## BaCuInS3 in Cmcm
DFT-r2SCAN results
calculated density: 5.14 g/cm3
formation energy with respect to competing phases: 46 meV/atom
atomization energy per atom: 4.06 eV per atom

## Zn9In(CN2)10 in No. 1
DFT-r2SCAN results
E_form: -0.11 eV per atom